Computed values

crystal  case  method  remark  +2/0 trap level above the valence band edge of amorphous In2O3 [eV]  conduction band minimum of amorphous In2O3 minus the (+2/0) charge transition level [eV]  +2/0 trap level above the valence band edge of amorphous HfO2 [eV]  conduction band minimum of amorphous HfO2 minus the (+2/0) charge transition level [eV]  0/-2 trap level above the valence band edge of amorphous In2O3 [eV]  conduction band minimum of amorphous In2O3 minus the (0/-2) charge transition level [eV]
oxygen interstitial near the heterointerface of an amorphous HfO2 film on amorphous In2O3  6.9 Å into the amorphous In2O3 from interface 1, bonded to 2 O at charge +2, bonded to 4 In at charge -2  HSE06  one site in one model; the glass itself may hold the carrier; its depth differs with its charge; this method missed its lab check  1.38  0.65  1.57  3.98  1.90  0.14